{"compound": "rutile tin dioxide", "space_group": "P4_2/mnm, No. 136", "system": "In replacing Sn adjacent to H in an interstitial position (In_Sn–H_i), charge +1, spin 1/2, about C1 symmetry, nucleus: Sn with 6 O at 2.01 to 2.18 Å, 2.18 Å from the atom with the most spin", "method": "DD-PBE0 on HSE06 geometries", "remark": "the isotropic part lacks core polarization", "Fermi contact term of the ¹¹⁹Sn hyperfine interaction [MHz]": 107, "anisotropic part (A∥ − a)/2 of the ¹¹⁹Sn hyperfine interaction [MHz]": 5.54}